DFT results

- LaY$_{2}$TiO (P4/mmm), on the lattice of LaY2ZrO: DFT-PBEsol electronic density of states near the Fermi level (within about 0.2 eV) 1.245 states/eV per atom, DOS spin polarization near E$_{F}$ -2.71 %, maximum local spin moment 0.314 μ_B
- AlB$_{3}$As$_{4}$ (R3m), at 16 GPa: DFT (r2SCAN) electronic density of states near the Fermi level (within about 0.2 eV) 0.085 states/eV per atom
- ZrIrP (P$\bar{6}$2m): DFT-PBEsol electronic density of states near the Fermi level (within about 0.2 eV) 0.703 states/eV per atom, G$_{H}$ 79.59 GPa, Hill-averaged Young's modulus 214.3 GPa, stiffness matrix element C11 364.8 GPa, stiffness matrix element C12 170.4 GPa, stiffness matrix element C13 180.7 GPa
- Hf$_{3}$ZrRh$_{2}$ (P4/mmm): DFT (r2SCAN) electronic density of states near the Fermi level (within about 0.2 eV) 0.728 states/eV per atom, direction-averaged ω$_{p}$ 4.254 eV, Drude ħω_p (ab-plane component) 4.716 eV, unscreened plasma frequency along c 3.131 eV, directionally averaged resistivity–mean free path product 12.82 10⁻¹⁶ Ω m², basal-plane resistivity scaling figure of merit (ρ$_{0λ}$) 10.56 10⁻¹⁶ Ω m²